DFT results

| crystal | symmetry | functional | r2SCAN gap with SOC [eV] |
|---|---|---|---|
| AgCuTe3Zr | C2/m, monoclinic | r2SCAN + SOC | 0.27 |
| As2Ba3Na3Sb | P-62m, hexagonal | r2SCAN + SOC | 1.20 |
| AgBr2C4O2 | P21/c, monoclinic | r2SCAN + SOC | 2.83 |
| La3O24Y13 | P1, triclinic | r2SCAN + SOC | 4.29 |